{"compound": "Si", "system": "nearest-neighbor Ga_Si–Fe_i pair, most stable geometry for each charge state", "method": "HSE", "Fermi level above EV at which the stable charge state changes between +1 and 0, for a hydrostatic volume change of -1.5% [eV]": 0.217, "Fermi level above EV at which the stable charge state changes between +1 and 0, for a hydrostatic volume change of +1.5% [eV]": 0.257, "defect level (+1/0) above Ev with -2% biaxial strain in the (001) plane, in the energetically preferred orientation [eV]": 0.116, "defect level (+1/0) above Ev with +2% biaxial strain in the (001) plane, in the energetically preferred orientation [eV]": 0.106, "(+1/0) charge transition level above the VBM at -1% strain under uniaxial stress along [110], most favorable defect orientation [eV]": 0.162, "(+1/0) charge transition level above the VBM at +1% strain under uniaxial stress along [110], most favorable defect orientation [eV]": 0.209}
{"compound": "wet-etch step in which aqueous OH⁻ breaks the Si-O bond of SiH3-OSiH3 (a cluster representing HSQ)", "system": "explicit solvation by 3 further H2O, 1 mol dm⁻³ etchant, by an associative mechanism", "method": "LC-ωPBE-D3(BJ)/SMD//B3LYP-D4", "remark": "this method missed its lab check", "effective activation Gibbs energy at 25 °C (maximum rise above the lowest preceding minimum, reactants included) [kJ mol⁻¹]": 33.8, "log10(k_Eyring/s⁻¹) per bond at 25 °C with 1 mol/L etchant": 6.9}
{"compound": "cubic Ta", "space_group": "Im-3m", "system": "Ge on Ta's site at the 1/2⟨111⟩ 71° mixed dislocation, dislocation with b = 1/2⟨111⟩ lying along ⟨111⟩ in the (110) slip plane, defect–image distance 8.5 Å along the line", "method": "GGA-PBEsol", "nearest-neighbor distance of Ge in the bulk [Å]": 2.83, "Löwdin charge of Ge in the bulk [e]": -0.45}
{"compound": "rhombohedral LaAlO3", "space_group": "R-3c", "system": "F on O's site next to interstitial H, charge 0, C1 symmetry, local vibrational mode: the 2nd highest of 3", "method": "PBEsol at r²SCAN's lattice", "harmonic wavenumber for a supercell of 80 lattice sites with single-k-point sampling [cm^-1]": 1322}
{"compound": "tetragonal Al3 Hf1", "space_group": "I4/mmm", "system": "free-standing 2.96 nm thick (101) film, D0₂₂ structure, 33 atomic layers, Al-terminated on both faces with the cut 0.90 Å above the next Al layer, 300 K, current along [1-1-1]", "method": "r²SCAN", "remark": "not checked against measurements; partly reconstructed from the ideal cut", "ballistic Landauer conductance per width [G₀/nm]": 14.9, "G_ballistic/A [×10¹⁵ S/m²]": 0.392, "ratio of ballistic conductance per cross-sectional area to that of the bulk": 0.808, "(σ/τ)/(σ/τ)_bulk at equal constant τ": 0.669}
{"compound": "the reaction Ti(CH3)* → Ti* + CH3* on Si/Ti-terminated C54-TiSi2(131) (axes a < b < c)", "method": "RPBE//rev-vdW-DF2", "ETS − EIS, with the adsorbed reactant as initial state [eV]": 0.90}
{"compound": "the reaction Ir(CH2CHCH2)* + O* → Ir* + CH2CH(CH2)O* on Ir(100)", "method": "rev-vdW-DF2", "remark": "the saddle is only one stage's, and another may be higher; DFT didn't follow the whole path; an earlier saddle may be higher", "breaking Ir-C bond distance at the TS [Å]": 2.49, "d(C–O) at the transition state for the incipient bond [Å]": 2.14, "absolute value of the transition-state imaginary frequency, frozen slab [cm^-1]": 304, "total net Bader charge of the adsorbed species in the TS geometry [e]": -0.76, "ZPE correction to the forward barrier [eV]": -0.04}
{"compound": "CH3CH2CH3* → CH3CHCH3* + H* on the Al-terminated NiAl(100) surface", "method": "rev-vdW-DF2", "remark": "this method missed its lab check", "ETS − EIS, with the adsorbed reactant as initial state [eV]": 0.89, "transition-state energy relative to the gas-phase reactant [eV]": 0.62}
{"compound": "a-In–Ga–Zn–O with cation ratio In:Ga:Zn = 2:1:3", "system": "Ga atom (bonded to 6 O; to 5 O without the defect; 2.56 Å from the defect) at interstitial H (charge +1; as a hydroxyl; nearest metals Zn at 2.3 Å, Ga at 2.5 Å, Ga at 2.6 Å, In at 2.6 Å and In at 2.9 Å)", "method": "HSE06 on r²SCAN geometries", "remark": "such values missed their lab check; a learned potential made the glass; the sign means little, as η is near 1", "⁷¹Ga quadrupolar coupling constant C_Q [MHz]": -16.3}
{"compound": "clean InN(0001) surface with indium adatoms in a (2×2) arrangement", "system": "neutral Si atom on In's site, periodic surface cell, 1.30 nm²", "method": "r²SCAN+rVV10", "remark": "this method missed its lab check; the polar slab has an unscreened field", "segregation energy E(adatom) − E(L5) [eV]": 2.60, "segregation energy to an adatom-bearing site of the outermost atomic layer from the fifth (negative values favor segregation) [eV]": 0.39, "energy change on moving the solute from the fifth atomic layer to a threefold top-layer site (negative if favourable) [eV]": 0.55, "segregation energy from the fifth to the third atomic layer (negative if favorable) [eV]": -0.37}
{"compound": "hexagonal Ru", "space_group": "P6_3/mmc", "system": "under (10-11)[-12-10] shear, all other stress components relaxed", "method": "r²SCAN", "remark": "past the first instability in r2SCAN", "smallest ruthenium–ruthenium separation at maximum stress between atoms that were neighbours at zero strain [Å]": 2.55, "max. Ru-Ru interatomic distance at max. stress (zero-strain neighbor list) [Å]": 2.97}
{"compound": "amorphous Al2O3 with 7.2 OH per nm²", "system": "Hf atom (bonded to O and 11 C, and to O of the surface) of intact adsorbed Hf(MeCp)2Me(OMe), coverage 0.45 per nm²", "method": "r²SCAN on r²SCAN+rVV10 geometries", "remark": "one small patch, and a learned potential made the glass; the surface is metastable, as it has a lower form; a bond of the surface opens", "ground-state Bader charge of Hf [e]": 2.25, "final-state Bader charge of Hf, including the core-hole charge [e]": 2.15, "adsorbate's uptake of Bader electrons in response to core ionisation (overstates the charge transfer)": 0.13}
{"compound": "the aqueous cleavage of the Si-O bond of Si(OH)F2-OSiH3 (a cluster model of SiO2) by H3PO4", "system": "6 further explicit waters, etchant at 1 mol/L, associative path", "method": "ωB97M-V/SMD//B3LYP-D4", "remark": "this method missed its lab check; in ωB97M-V/SMD it lies below a neighboring minimum, so is no barrier from that side", "Gibbs free energy of the second transition state (H transfer) relative to the separated reactants at 25 °C [kJ mol⁻¹]": 53.0, "free energy of the third transition state (Si-O bond breaking) with respect to the isolated reactants at 25 °C [kJ mol⁻¹]": 55.6}
{"compound": "a free-standing (211) film of 5 cation layers cut from antipolar orthorhombic (Pbca) HfO2", "system": "indexed on a 10.0 × 5.2 × 5.0 Å cell, with 4 × (O replaced by NH) on each face per 89 Å² cell", "method": "one-shot HSE06 on r²SCAN+rVV10 orbitals and geometries", "remark": "not checked against measurements; sensitive to the arrangement of H; the k-mesh can miss a band edge", "VBM depth below the mean vacuum level of the two faces [eV]": 6.38, "electron affinity averaged over both surfaces [eV]": 1.31, "calculated bandgap energy (counting any surface states) [eV]": 5.07}
{"compound": "amorphous In-Ga-O with In:Ga = 3:1", "system": "O atom (bonded to 3 In; 3.36 Å from the defect) at an O vacancy (charge 0; the missing O was bonded to 3 In; nearest metals In at 1.6 Å, In at 2.2 Å, In at 2.6 Å, In at 2.8 Å and Ga at 3.0 Å)", "method": "HSE06 on r²SCAN geometries", "remark": "such values missed their lab check; a learned potential made the glass", "NQCC C_Q for ¹⁷O [MHz]": 4.94}
{"compound": "Ru substituting for Ti at the coherent interface of C54 TiSi2(001) with O-terminated α-quartz SiO2(0001)", "system": "substituting for Ti 1.2 Å from the interface plane, one solute atom per 0.59 nm², matched at 1:1 surface cells, rotated by 0.1°, SiO2 strained by -2.9% and -3.4%, with a the shortest axis and c the longest", "method": "r²SCAN", "remark": "not checked against measurements; an idealized interface, with no sites tried inside the SiO2", "E_seg vs. substitutional solute in bulk TiSi2 (E_seg < 0: segregation favored) [eV]": 0.56}
{"compound": "hexagonal Al1 N1 Ti2", "space_group": "P6_3/mmc", "system": "Y_Ti", "method": "r²SCAN", "QTAIM atomic charge q(Y) [e]": 1.48, "Y magnetic moment [μB]": 0, "relaxation volume [Å^3]": 12.7, "nearest Y–N separation [Å]": 2.29, "nearest Y–Al separation [Å]": 2.87}
{"compound": "a-In–Ga–Zn–O with cation ratio In:Ga:Zn = 1:1:2", "system": "O atom (neighbours Ga at 1.83 Å (which has 4 O), Zn at 1.92 Å (4 O), Zn at 1.92 Å (4 O); 3.45 Å from the defect) at an O vacancy (charge +2; the missing O was bonded to 4 Zn; nearest metals Zn at 2.2 Å, Zn at 2.5 Å, Zn at 2.6 Å, Ga at 3.3 Å and Ga at 3.6 Å)", "method": "r²SCAN ΔSCF", "remark": "not checked against measurements; a learned potential made the glass; without the cell's charged background, about 0.2 eV higher per unit of positive charge", "oxygen 1s core-level binding energy minus its mean value in the film without defects [eV]": 0.05}
{"compound": "bixbyite In2O3", "system": "nearest-neighbor Mg_In–Zn_In pair, charge -1, spin 1/2, on the In site with 6 O at a mean 2.18 Å and the In site with 6 O at a mean 2.19 Å, about C1 symmetry, nucleus: Mg with 6 O at 2.10 to 2.18 Å, part of the defect, 2.18 Å from the atom with the most spin", "method": "HSE", "remark": "this charge is never the stable one; the isotropic part lacks core polarization", "²⁵Mg isotropic hyperfine coupling constant [MHz]": 2.04, "²⁵Mg axial hyperfine parameter b (A∥ = a + 2b) [MHz]": -0.25}
{"compound": "unfunctionalized RuAl(110)", "system": "ordered monolayer of the phosphonic acid C11H25O4P (R-PO(OH)2 → RPO3H* + ½ H2, R = 11-hydroxyundecyl), surface density 3.19 molecules per nm², 2 in each cell", "method": "optB88-vdW on rev-vdW-DF2 geometries", "remark": "not checked against measurements; r2SCAN+rVV10's magnetism here may be an artefact", "average reaction energy per adsorbate (uncoated surface and gas as reference, negative = favourable) [eV]": -3.41}
{"compound": "InGaZnO4", "space_group": "P2/m", "system": "W on In's site next to interstitial O, with its cations ordered, on the In site with 6 O neighbours at a mean 2.19 Å, net spin 0 μB at charge +3 and 1 μB at charge +2, in a metastable form at charge +2", "method": "HISS", "remark": "one charge is never the lowest (negative U); this method missed its lab check", "trap level Et − Ev (3+/2+) [eV]": 2.52, "trap depth Ec − Et (3+/2+) [eV]": 1.52}
{"compound": "Mo2C", "space_group": "Pbcn", "system": "Zr migration by the vacancy mechanism, on Mo's site, paired with a vacancy of Mo, axes a < c < b, rich limits set by the pure elements or spontaneous vacancies, ignoring other compounds", "method": "RPBE on r²SCAN geometries", "remark": "the same calculation in r2SCAN missed its lab check; diffusion in real samples may be far faster", "diffusion activation energy at the equilibrium vacancy concentration under Mo-rich conditions [eV]": 5.00, "diffusion activation energy at the equilibrium vacancy concentration under C-rich conditions [eV]": 4.73}
{"compound": "tetragonal GeO2", "system": "Pd_Ge, charge -1, spin 1/2, about C2h symmetry, nucleus: Pd with 6 O at 1.97 to 2.08 Å, part of the defect and with the most spin", "method": "PBEsol on HSE06 geometries", "Voronoi spin population of the atom [electrons]": 0.596}
{"compound": "yttrium aluminum garnet (Y3Al5O12)", "system": "Re_Y", "method": "r²SCAN", "Bader charge of the Re atom in charge state +4 [e]": 2.99, "Bader charge of the Re atom in charge state +3 [e]": 2.79, "Bader charge of the Re atom in charge state +2 [e]": 2.53, "Bader charge of the Re atom in charge state -1 [e]": 1.30, "Bader charge of the Re atom in charge state -2 [e]": 0.87}
{"compound": "the gas-phase reaction Ru(C2Me2)(CO)4 → Ru(CO)4 + butyne", "system": "C2Me2: 2-butyne, butyne: 2-butyne", "method": "a collision-limit estimate on PBE0-D3(BJ)", "remark": "not checked against measurements", "log10 k∞ (s⁻¹), upper bound, 200 °C": 7.1, "log10 k∞ (s⁻¹), upper bound, 300 °C": 9.2}
{"compound": "an O vacancy near the interface of Al2O3/SiO2 on Si(001)", "system": "0.9 Å into the amorphous SiO2 from interface 4, the lower (001) face of Si against SiO2, at a site bonded to 2 Si", "method": "r²SCAN", "remark": "one site in one model; one charge is only metastable; includes a wider rearrangement of the stack; not converged with the cell's size; the same calculation in HSE06 missed its lab check", "defect level (+1/0) above EV of silicon [eV]": -2.19}
{"compound": "alpha-quartz SiO2", "system": "nearest-neighbor Hf_Si–Sn_Si pair, charge +1, spin 1/2, about C1 symmetry, nucleus: O with 1 Si at 1.61 Å and 1 Hf at 1.89 Å, 2.54 Å from the atom with the most spin", "method": "PBEsol on HSE06 geometries", "¹⁷O A_iso [MHz]": -4.24, "anisotropic ¹⁷O hyperfine coupling constant b (A∥ = a + 2b) [MHz]": -12.3, "¹⁷O quadrupole coupling constant [MHz]": -2.28, "Voronoi spin population of the atom [electrons]": 0.075}
{"compound": "β-phase Si3N4 (0001) surface with areal densities of 6.0 NH2/nm² and 6.0 NH/nm²", "system": "band of the Si-N stretch of NH2 bonded to Si (3 modes per cell) at the reacting site before the step N-H* + HfCp(NMe2)3 → N-Hf(C5H5)(NMe2)2* + HNMe2, supercell cross-section 1.5 nm²", "method": "rev-vdW-DF2", "remark": "not checked against measurements", "IR intensity per cell with the field normal to the surface [km/mol]": 62}
{"compound": "hydroxylated β-Ga2O3 substrate, (010) face, OH site density 5.8 nm^-2 (terminal) and 5.8 nm^-2 (bridging)", "system": "reaction OH* + MeOH → OMe* + H2O (surface group's replacement), periodic surface cell, 1.37 nm²", "method": "r²SCAN+rVV10", "transition-state interatomic distance of the H–O bond made in the reaction [Å]": 1.13, "transition-state interatomic distance of the Ga–O bond made in the reaction [Å]": 1.96, "R(O-H) in the transition-state geometry, bond broken [Å]": 1.31, "R(Ga-O) in the transition-state geometry, bond broken [Å]": 2.22, "lower bound on the TS imaginary frequency [cm^-1]": 421}
{"compound": "the reaction Si3H8* → SiH3SiHSiH3* + H* on Si-terminated MnP-type RhSi(011) (axes b < a < c) precovered with 8.8 Cl per nm²", "system": "1.58 nm² cell", "method": "harmonic transition-state theory on r²SCAN+rVV10//rev-vdW-DF2", "remark": "the same calculation in rev-vdW-DF2 missed its lab check on clean surfaces' barriers; the barrier may be far too high, as the path may not begin at the reactant's lowest pose; the layer rearranges into a higher form than its reference, and a lower one may exist; the barrier may be too low, as DFT didn't follow the whole path", "log10(k1/s⁻¹), forward step, T = 200 °C": 5.7, "log10(k1/s⁻¹), forward step, T = 300 °C": 6.8, "log10(k1/s⁻¹), forward step, T = 400 °C": 7.7, "log10 of the probability of reaction per impinging gas molecule at 300 °C, provided the layer does not block it": -4.9}
{"compound": "H_i near the Al2O3/GaAs(001) interface with As termination", "system": "in GaAs, 1.0 Å from interface 2 (lower As-terminated GaAs(001) face/Al2O3), bonded to 1 As for q = +1 and 1 As for q = -1", "method": "HSE", "remark": "one site in one model; shallow levels aren't counted", "lowest-energy charge state with the Fermi level at the GaAs valence band edge [e]": 1, "lowest-energy charge state with the Fermi level at the GaAs CBM [e]": -1}
{"compound": "a free-standing (001) film of 6 cation layers cut from monoclinic (P21/c) Hf0.5Zr0.5O2", "system": "Hf and Zr in alternate planes, 2×1 cell, bare, doped with 2 Dy for Hf and 1 O vacancy per 53 Å² cell, dopants in the second cation layer at the face with the lower vacuum level before doping", "method": "r²SCAN+rVV10", "remark": "not checked against measurements; the k-mesh can miss a band edge; 4f levels left out", "IE on the side of the slab with the higher vacuum level before doping [eV]": 8.14, "IP at the lower-vacuum-level face (pre-doping) [eV]": 8.27, "EA, face with the higher undoped vacuum level [eV]": 4.23, "EA of the face with the lower vacuum level before doping [eV]": 4.36, "calculated bandgap energy (counting any surface states) [eV]": 3.91}